Q: What does r²SCAN give for an O atom (bonded to 2 Ga and 1 Zn; 2.74 Å from the defect) at interstitial H (charge -1; as H on metal; nearest metals In at 1.7 Å, Ga at 2.7 Å, Zn at 3.0 Å, Zn at 3.3 Å and Ga at 3.5 Å) in amorphous InGaZnO4 of low density (5.24 g/cm³) (remark: such values missed their lab check; a learned potential made the glass; usually not the lowest form at this charge)?
A: The ¹⁷O C_Q is 5.62 MHz and the electric field gradient asymmetry parameter is 0.53.